At the HSE06 hybrid DFT level, CK4N4Si [C2/m] shows a conduction-band effective mass of 0.62 mₑ.
At the DFT (PBEsol) level, NaLi2SbBr6 [R-3] shows a conduction-band effective mass of 0.74 mₑ.
At the EV93 level, GaGeK [P6_3/mmc] shows a conduction-band effective mass of 0.36 mₑ.
At the EV93 level, BaSrAg2PAs [Imm2] shows a conduction-band effective mass of 0.06 mₑ.
At the TASK level, AgNaO [Cmme] shows a conduction-band effective mass of 1.24 mₑ.
At the TM level, BeHg3S4 [P-43m] shows a conduction-band effective mass of 0.10 mₑ.
According to GFN1-xTB (tight binding), ordered Sn0.125Si0.875C [F-43m] has a conduction-band effective mass of 0.45 mₑ.
According to DFT (PBEsol), CaNa2SiSTe3 [Cm] has a conduction-band effective mass of 0.47 mₑ.
At the r2SCAN+D3(BJ)-ATM level, Fr3CsAt4 [Im-3m] shows a conduction-band effective mass of 0.22 mₑ.
According to r2SCAN+D4, HgCd3STe3 [R3m] (remark: doubtful: the gap is so narrow that the bands may be inverted) has a conduction-band effective mass of 0.04 mₑ.
According to HSE06+D3(BJ), W4Se5STe2 [P1] (remark: doubtful) has a conduction-band effective mass of 0.40 mₑ.
At the AK13 level, AgInMgSe3 [Cm] shows a conduction-band effective mass of 0.29 mₑ.
According to r2SCAN meta-GGA, K2NaLiCu4Se4 [C2/m] has a conduction-band effective mass of 0.12 mₑ.
According to rMGGAC, AsCsLi2 [R-3m] has a conduction-band effective mass of 0.34 mₑ.
According to r2SCAN meta-GGA, CaSe4SnTl2 [I-42m] has a conduction-band effective mass of 0.59 mₑ.
According to r2SCAN+D3(BJ), LuSc2Ga2N5 [R-3m] has a conduction-band effective mass of 0.45 mₑ.
At the r2SCAN meta-GGA level, HgNa2S3SeSn [P1] shows a conduction-band effective mass of 0.29 mₑ.
According to r2SCAN meta-GGA, CdS2Te2Zn3 [R3m] (remark: doubtful: the gap is so narrow that the bands may be inverted) has a conduction-band effective mass of 0.12 mₑ.
According to HSE06 hybrid DFT, Cs2H6Sn [P-3m1] has a conduction-band effective mass of 0.39 mₑ.
According to DFT (PBEsol), Ag3Cl6CuNa2 [C2] has a conduction-band effective mass of 0.33 mₑ.
At the DFT-LDA level, Br5ClGe2Sr [Cm] shows a conduction-band effective mass of 0.64 mₑ.
At the MVS level, AuHgRbS2 [Cmme] shows a conduction-band effective mass of 0.54 mₑ.
At the r2SCAN meta-GGA level, Cs3KAg2As2 [Pm] shows a conduction-band effective mass of 0.42 mₑ.
According to mBJ, InN4Sc2Y [Pmmm] has a conduction-band effective mass of 0.44 mₑ.
According to MN15-L, BrCaInO2 [C2/m] has a conduction-band effective mass of 0.35 mₑ.
At the TPSS level, IrLiS2 [P6_3/mmc] shows a conduction-band effective mass of 0.41 mₑ.
At the DFT (PBEsol) level, KN2Ta [I-42d] shows a conduction-band effective mass of 0.58 mₑ.
According to mTASK, InSScSe [R3m] has a conduction-band effective mass of 0.39 mₑ.
At the HSE06 hybrid DFT level, PtSeSr2 [P4/mmm] shows a conduction-band effective mass of 0.20 mₑ.
At the BLYP level, BaNa2Se4Si [I-42m] shows a conduction-band effective mass of 0.46 mₑ.
At the HISS level, AsP3Si2Sr2 [C2] (remark: doubtful) shows a conduction-band effective mass of 0.41 mₑ.
According to PBEsol+U, CuFrO2 [Cmcm] (remark: doubtful) has a conduction-band effective mass of 1.52 mₑ.